{"formula": "acetylacetone (enol) adsorbed on bare Si(100), with buckled dimers (p(2×2))", "case": "coverage 0.85 per nm², reacted: split into C5H7O (on Si) and OH (on Si), 1 C-O bond opened", "xc": "RPBE-D3//r2SCAN+rVV10", "remark": "the same calculation in r2SCAN+rVV10 missed its lab check; other products may be lower", "reactive adsorption energy from the gas (negative if exothermic) [eV]": -2.87}
{"formula": "HfF4 adsorbate on a dried a-SiO2 slab with strained, exposed Si and 1.4 free OH groups/nm²", "case": "coverage 0.69 per nm², reacted: split into HfF2 (on O) and 2 × F (on Si), 2 Hf-F bonds opened", "xc": "r2SCAN+rVV10", "remark": "this method missed its lab check; one small patch, and a learned potential made the glass; the surface is metastable, as it has a lower form; other products may be lower", "reactive adsorption energy from the gas (negative if exothermic) [eV]": -4.75}
{"formula": "HBr on the aminated (001) surface of monoclinic HfO2, carrying 3.8 bridging NH2 and 3.8 bridging OH groups per nm²", "case": "coverage 0.95 per nm², reacted: split into Br (on Hf) and H (on O), 1 Br-H bond opened", "xc": "rev-vdW-DF2//r2SCAN+rVV10", "remark": "not checked against measurements; the surface is metastable, as it has a lower form; other products may be lower", "reactive adsorption energy from the gas (negative if exothermic) [eV]": -1.27}